| Crystal | Space group | System | Method | Remark | Result |
|---|---|---|---|---|---|
| Au3Pd | I4/mmm, no. 139 | - | SCAN | doubtful | average Fermi velocity 10.10 10⁵ m/s |
| FeSi | Pm-3m | +2% biaxial strain in the (110) plane | LDA | doubtful | average Fermi velocity 1.644 10⁵ m/s |
| TiTaWAl | F-43m | - | SOGGA | - | average Fermi velocity 2.013 10⁵ m/s; G_VRH 65.04 GPa; Hill Young's modulus E_H 175.5 GPa; second-order elastic constant C11 239.6 GPa; second-order elastic constant C12 171.4 GPa; second-order elastic constant C44 100.0 GPa |
| Zr2FeIn | P4/mmm | - | PBEsol | doubtful | average Fermi velocity 2.842 10⁵ m/s |